Simulation summary

Formula, Space group, Case, Theory, Result, expt.
HfPtS4, P2/m, -0.8% uniaxial strain along [001], PBE+D3(BJ), unit-cell parameter a 5.637 Å; cell length b 3.600 Å; length of lattice vector c 5.836 Å; ρ 7.043 g/cm^3; mean NN distance 2.445 Å; minimum first-shell coordination distance d_min of Pt 2.419 Å, -
NiHfSi2, Pmn2_1, +0.75% biaxial strain in the (001) plane, DFT (PBEsol), unit-cell parameter a 3.859 Å; cell length b 5.658 Å; length of lattice vector c 5.098 Å; ρ 8.753 g/cm^3; mean NN distance 2.446 Å; minimum first-shell coordination distance d_min of Ni 2.364 Å, -
Al3In2CuO8, Cm, -0.8% biaxial strain in the (001) plane, DFT (PBE), unit-cell parameter a 16.96 Å; cell length b 3.243 Å; length of lattice vector c 5.792 Å; ρ 5.258 g/cm^3; mean NN distance 1.897 Å; minimum first-shell coordination distance d_min of Al 1.786 Å, -
Zr3HfO8, Pmm2, -0.8% biaxial strain in the (100) plane, DFT (PBE), unit-cell parameter a 3.640 Å; cell length b 7.175 Å; length of lattice vector c 5.236 Å; ρ 7.044 g/cm^3; mean NN distance 2.074 Å; minimum first-shell coordination distance d_min of Hf 2.068 Å, -
FeNaO2, C2/m, -, DFT (PBE), unit-cell parameter a 5.374 Å; cell length b 3.013 Å; length of lattice vector c 5.664 Å; ρ 4.237 g/cm^3; mean NN distance 2.129 Å; conventional unit cell angle β 108.7 deg, FeNaO2 (phase not stated): density = 4.05 g/cm³
Ga4In4SSe7, P3m1, -0.75% biaxial strain in the (0001) plane, r2SCAN+D3(BJ), unit-cell parameter a 3.831 Å; length of lattice vector c 33.10 Å; ρ 5.221 g/cm^3; mean NN distance 2.523 Å; minimum first-shell coordination distance d_min of Se 2.479 Å; maximum distance from Se to its first-shell neighbors 2.603 Å, -
Rb2MgZnF6, P4/mmm, +1.5% biaxial strain in the (001) plane, DFT (PBEsol), unit-cell parameter a 4.143 Å; length of lattice vector c 8.073 Å; ρ 4.489 g/cm^3; mean NN distance 2.210 Å; minimum first-shell coordination distance d_min of Rb 2.886 Å; maximum distance from Rb to its first-shell neighbors 2.930 Å, -
ZnSn5O6, Pmm2, -2% uniaxial strain along [010], r2SCAN+D3(BJ), unit-cell parameter a 3.859 Å; cell length b 11.20 Å; length of lattice vector c 4.752 Å; ρ 6.104 g/cm^3; mean NN distance 2.127 Å; minimum first-shell coordination distance d_min of Zn 1.996 Å, -